Computed values

With r²SCAN+rVV10, we obtain for Na2SO4 (Fddd) a density of 2.79 g/cc, an energy relative to competing phases of 8 meV atom⁻¹ and an atomization energy per atom of 4.38 eV atom⁻¹. When Na2SO4 (orthorhombic, Fddd) is measured, the density is 2680 kg/m³, or 2.68 g/cm³ (298 K).
Calculations on monoclinic Se$_{8}$O$_{15}$ (#5) with r²SCAN yield an average volume per atom of 16 Å^3/atom.
Calculations on the (01-17) surface of Ti3C (P-3m1) with GGA-PBEsol yield a surface energy γ of 2.0 J m⁻².
With r²SCAN, we obtain for CoNiGa2 (Fm-3m) a largest atom-resolved magnetic moment of 1.20 μ_B, a magnetization of 0.34 T, a magnitude of the spin polarisation of the Fermi-level density of states of 21 % and an E(lowest non-FM order) − E(FM) of 38 meV per magnetic atom.